First-principles data

We ran DFT-r2SCAN on Mo substituting for Sc in rock-salt ScSe (Fm-3m) (1 in 16) (remark: doubtful) and found that its substitution energy E_sub is 3.73 eV.